formula	space group	case	method	remark	result
HZO (HfZrO4)	Pc	(Ga_Hf–H_i) defect complex, polar orthorhombic phase, Hf and Zr in alternate (001) planes, charge -1, spin 1/2, about C1 symmetry, nucleus: O with 1 Ga at 1.99 Å, 2 Zr at 2.17 to 2.21 Å and 1 Hf at 2.23 Å, 1.99 Å from the atom with the most spin	PBEsol on HSE06 geometries	this charge is never the stable one	¹⁷O A_iso -67.7 MHz; anisotropic ¹⁷O hyperfine coupling constant b (A∥ = a + 2b) -8.53 MHz; local spin population from Voronoi analysis 0.064 electrons
H(ads) on Mo3Si(110) (Si termination, Cl precoverage 8.9 nm⁻²)	-	in-plane cell area 1.35 nm²	rev-vdW-DF2	-	minimum adsorbate–surface H–Mo distance 1.89 angstrom
magnesium- and germanium-codoped wurtzite GaN, with 12.5% and 12.5% of cation sites occupied, respectively	-	stress-free, single Ga36Mg6Ge6N48 special quasirandom structure, lowest-barrier path found without constraints for polarization reversal in 48 formula units	HSE06 on r2SCAN+rVV10 geometries	-	calculated band-gap energy (at the transition state) 2.59 eV
solid Er(bipy)(C8H4F3O3)3 (C8H4F3O3 has SMILES O=C(C=C([O-])C(F)(F)F)c1ccco1)	-	crystalline molecular solid, P21/c, 4 formula units per primitive unit cell, crystallographic disorder removed in the model	r2SCAN-D4//rev-vdW-DF2	the same calculation in rev-vdW-DF2 missed its lab check on differences between like compounds	sublimation energy excluding zero-point and thermal contributions 234.1 kJ mol⁻¹; subl. enthalpy (298 K, ΔE_static − 2RT approximation) 229.1 kJ mol⁻¹; D4 contribution to ΔE_sub (static) 132.9 kJ mol⁻¹